First-principles data

rev-vdW-DF2 predicts that RuH(PF3)2 adsorbed on Ru/Si-terminated CsCl-type RuSi(110) precovered with 12.3 Si per nm² (0.97 nm² cell) (remark: the surface itself rearranges) has a nearest surface Si distance from adsorbate Ru of 2.40 Å, a shortest Ru(adsorbate)–Ru(surface) bond length of 3.13 Å, a nearest surface Si distance from adsorbate H of 1.90 Å, a maximum Ru–P bond distance in the adsorbate of 2.21 Å, a maximum F–P bond distance in the adsorbate of 1.59 Å and a length of the Ru–H bond in the adsorbed state of 1.70 Å.